According to DFT (r2SCAN), the (101) facet of tetragonal La3 Zn2 in I4/mmm, No. 139 (t_film = 3.7 Å) has a surface energy per unit area of 0.92 J/m^2.

According to TASK, the neutral tungsten vacancy (V_W) (next to 3 Se and 3 Te) in triclinic Mo1 Se5 Te3 W3 in P1, No. 1 (24-atom supercell) has a calculated widest DOS gap near the Fermi level E_F of 0.224 eV and a calculated occupied-unoccupied gap of 0.224 eV.

According to DFT (r2SCAN), tetragonal Ag1 Tb1 Te2 in P-421m, No. 113 (remark: not the ground state; doubtful: it includes the strain energy of another functional's geometry) has a formation energy from the elements of -1.12 eV atom⁻¹.

According to r2SCAN+D3(BJ), an isolated sheet of monoclinic Ga3 In1 Se4 in P2/m, No. 10 (1L) has an electron band mass of 0.18 m_e.